Computed values

Q: What does DFT-r2SCAN give for Cu₄Bi₂O₅ (Pnna, #52)?
A: The rigidity modulus is 18 GPa and the modulus of elasticity is 49 GPa.